Computed values

Formula & Symmetry & System & Theory & Remark & Result \\
\hline
SiH3CH3 on CH3-covered, Si-terminated TaSi2(10-12) (CH3 coverage 7.9 nm⁻²) & - & supercell area of 1.53 nm² & rev-vdW-DF2 & the surface itself rearranges; the layer rearranges into a lower form than its reference; an adsorbed state may be short-lived & net Bader charge on the adsorbate -0.44 e; work function change on adsorption 0.26 eV; highest harmonic wavenumber of the adsorbate 3036 cm-1 \\
beta-Ga2O3 & - & calcium-hafnium pair (Ca_{Ga}–Hf_{Ga}), ground-state configuration in each charge state & HSEsol & not checked against measurements & lowest principal value of the elastic dipole (positive if it expands the crystal) (charge 0) 21.4 eV; middle principal value of the elastic dipole (positive if it expands the crystal) (charge 0) 23.6 eV; highest principal value of the elastic dipole (positive if it expands the crystal) (charge 0) 26.5 eV \\
Sb atom dissolved interstitially in amorphous Ta4N5 & - & initial guess: largest voids, structure relaxed, mean across sites & PBEsol on r2SCAN geometries & not checked against measurements; a learned potential made the glass; an estimate, as the glass settled further at some sites & solution energy (against bulk Sb) 1.18 eV \\
amorphous InGaO_x (In/Ga = 1/2) & - & Ga atom (with a share of the trapped electrons; neighbours O at 1.87, 1.97 and 1.99 Å; nearest metal Ga at 2.67 Å; 1.71 Å from the defect) at an O vacancy (charge 0; the missing O was bonded to 3 Ga; nearest metals Ga at 1.6 Å, Ga at 1.7 Å, Ga at 2.3 Å, Ga at 2.9 Å and Ga at 3.1 Å) & DFT (r2SCAN) & a learned potential made the glass & gain of s electrons in the atom's sphere (relative to the same atom without the defect) 0.09 \\
Ta & Im-3m & Cd on Ta's site & RPBE on r2SCAN geometries & not checked against measurements & solution energy (against bulk Cd) 0.82 eV \\
HfZrO4 & Pc & interstitial O, net spin 0 μB at charge +2 and 1 μB at charge +1, in a metastable form at charge +1 & DFT (r2SCAN) & one charge is never the lowest (negative U); such energies were too low in their lab check & vertical emission energy if radiative (electron capture at charge +2) 0.59 eV \\
baddeleyite-type HfO2 & - & sulfur-copper pair (S_{O}–Cu_{i}), charge 0, spin 1/2, on the O site with 3 Hf at a mean 2.08 Å, about C1 symmetry, nucleus: Cu with 2 O at 1.98 to 2.31 Å, 1 S at 2.20 Å and 4 Hf at 2.65 to 2.84 Å, part of the defect and with the most spin & hybrid DFT (HSE06) & transition-metal guests' couplings missed their lab check; this charge is never the stable one & isotropic ⁶³Cu hyperfine coupling a 2093 MHz; axial ⁶³Cu hyperfine coupling b (A∥ = a + 2b) 43.9 MHz \\
reaction Ir(C2H4)2(acac)* → Ir(C2H4)2* + acac* on Ir(111) precovered with 11.2 Al per nm² & - & 1.61 nm² cell, acac: acetylacetonate & harmonic transition-state theory on RPBE//rev-vdW-DF2 & the surface itself rearranges; the search may have missed a lower arrangement of the layer; DFT didn't follow the whole path; may be too fast, as any rise to the separated fragments isn't counted & log10 of the reaction probability per collision from the gas (300 °C) 0.0 \\
AlN & P63mc & recoiling Al atom, wurtzite lattice, 4 N nearest neighbours, simulation cell of 192 atoms at 0 K, initial velocity at roughly 3° to [0001] and 3° to the direction towards a bonded neighbour, along a line passing 0.1 Å from the N atom 1.9 Å in front, a single 106 eV recoil event & r2SCAN molecular dynamics & - & number of vacant Al sites left 0.00; number of vacant N sites left 2; number of atoms left out of place (interstitial, shifted or on another element's site) 4; number of atoms that took a like atom's site 3; final distance of the struck atom from its site 3.0 Å \\
monoclinic ZrO2 & P21/c & F on O's site next to Nb on Zr's site, in its lowest form at each charge & DFT (r2SCAN) & the supercell may bias an open shell's anisotropy; not checked against measurements & lowest principal value of the elastic dipole (positive if it expands the crystal) (charge +1, Fermi level at the valence band top) -6.3 eV; middle principal value of the elastic dipole (positive if it expands the crystal) (charge +1, Fermi level at the valence band top) -1.4 eV; highest principal value of the elastic dipole (positive if it expands the crystal) (charge +1, Fermi level at the valence band top) 0.5 eV \\
amorphous GaZnO_x (Ga/Zn = 1/1) & - & O atom (bonded to 2 Ga and 1 Zn; 3.17 Å from the defect) at an O vacancy holding one H (charge -1; as H on metal; the missing O was bonded to 2 Ga and 1 Zn; nearest metals Ga at 1.7 Å, Ga at 2.0 Å, Zn at 2.2 Å, Ga at 3.6 Å and Ga at 3.6 Å) & DFT (r2SCAN) & not checked against measurements; a learned potential made the glass; metals trap two of the electrons; without the cell's charged background, about 0.2 eV higher per unit of positive charge; with the core hole its sign may differ & initial-state O 1s binding-energy shift (relative to its element's mean in the defect-free film) -0.45 eV; initial-state O 1s binding-energy shift (relative to the same atom without the defect) -0.31 eV \\
GeO2/Ge(110) & - & O atom (bonded to 2 Ge at 1.74 to 1.77 Å with an angle of 132°; 3.3 Å from the defect's centre; 0.6 Å into the amorphous GeO2 from the interface) at a Ge dangling bond (backed by three Ge) (charge 0; spin moment 1 μB; 0.9 Å into the Ge from the interface) in a stack & HSE06 ΔSCF & atoms' shifts narrowly missed their lab check; one small model of the interface; the mean of any spin-split line & core-level O 1s binding-energy shift (relative to the mean line inside the amorphous GeO2 without the defect) -1.09 eV \\
Ir(CO)2 adsorbed on Si-terminated IrSi(011) (axes b < a < c) precovered with 15.3 Si per nm² & - & 1.57 nm² cell & rev-vdW-DF2 & the surface itself rearranges; the layer rearranges into a lower form than its reference; an adsorbed state may be short-lived; the layer is metastable & shortest bond from adsorbate Ir to surface Si 2.41 Å; longest Ir-C bond length within the adsorbate 1.93 Å; C-O bond length within the adsorbate 1.15 Å \\
SiHCl3 adsorbed on Si-terminated MnP-type RhSi(011) (axes b < a < c) precovered with 3.8 CH2CHCH2 per nm² & - & supercell area of 1.58 nm² & rev-vdW-DF2 & this method missed its lab check on clean surfaces; the layer has a lower arrangement that the search missed & adsorption energy (negative if bound) -0.52 eV \\
Si3H8 on Me-amd-precovered Co/Si-terminated CoSi(100) (3.2 Me-amd/nm²) & - & 1.56 nm² cell, Me-amd: N,N'-dimethylacetamidinate & optB88-vdW//rev-vdW-DF2 & the same calculation in rev-vdW-DF2 missed its lab check on clean surfaces; it may split as it lands; the layer has a lower arrangement that the search missed & adsorption energy (negative if bound) -0.87 eV \\
Ta(CH3O)(NH2)* → Ta(CH3OH)(NH)* on the N-terminated ε-TaN(10-11) surface & - & - & optB88-vdW//rev-vdW-DF2 & this method puts whole depositions too far uphill & reaction energy (each species adsorbed separately) 1.13 eV \\